First-principles data

Compound	Space group	Method	Result
Bi2HfO6Pb	Pmm2	DFT (r2SCAN)	volumetric mass density 8.624 g/cm^3; mean nearest-neighbour (NN) spacing 2.133 Å; unit-cell edge length a 3.728 Å; lattice parameter b 7.841 Å; c 5.925 Å; mean distance between the Hf site and its first-shell neighbors 1.881 Å
Bi3La4	I-43d	DFT (PBEsol)	volumetric mass density 8.528 g/cm^3; mean nearest-neighbour (NN) spacing 3.251 Å; unit-cell edge length a 9.729 Å; ⟨d⟩ from the Bi site to its 8 NNs 3.371 Å
ordered Ga2Se1.5Te1.5	C2/m	rev-vdW-DF2	volumetric mass density 6.112 g/cm^3; mean nearest-neighbour (NN) spacing 2.645 Å; unit-cell edge length a 18.42 Å; lattice parameter b 3.932 Å; c 6.798 Å; conventional unit cell angle β 97.36 deg
ordered PbHf0.5Ti0.5O3	P4mm	DFT (PBE)	volumetric mass density 8.853 g/cm^3; mean nearest-neighbour (NN) spacing 2.078 Å; unit-cell edge length a 4.029 Å; c 8.513 Å